Formula & Symmetry & Case & Functional & Calculated smallest direct gap [eV] & experiment \\
\hline
Ca2BN2I & R-3m & - & PBEsol & 2.911 & - \\
orthorhombic Cu2MgSiSe4 & No. 31 & uniaxially strained by +1.2% along [010] & HISS+SOC & 2.560 & - \\
orthorhombic Ca2PF & No. 59 & under biaxial strain of +3% in the (001) plane & evGW0@r²SCAN & 2.830 & - \\
Ba2Ca2P2O & I4/mmm & on the lattice of Ba2Sr2P2O & vdW-DF2 & 0.998 & - \\
cubic OsYNaH6 & No. 216 & under 8 GPa & HSE06 & 4.309 & - \\
monoclinic HgLiBr3 & No. 12 & under biaxial strain of -1% in the (001) plane & r²SCAN+D3(BJ) & 2.307 & - \\
rutile SnO2 & P42/mnm & - & TASK & 2.602 & band gap = 3.6 eV (bulk) \\
HfZrBr8 & P2 & - & HSE06+D3 & 4.107 & - \\